DFT results

| Formula | Symmetry | System | Theory | Result |
|---|---|---|---|---|
| orthorhombic K1 Nb1 O6 Sr1 W1 | Pmmm | - | r²SCAN | reflectance difference between polarizations at 633 nm 13 points |
| tetragonal Hf1 N2 Zr1 | P4/mmm | wavelength: 633, thickness: 10 | r²SCAN | reflectance difference between polarizations at 633 nm 0 points |
| CsBa5Ta4Nb2O18 | P4/mmm | - | r²SCAN | reflectance difference between polarizations at 633 nm 13 points; a* minus b* in the CIE L*a*b* colour space 42 |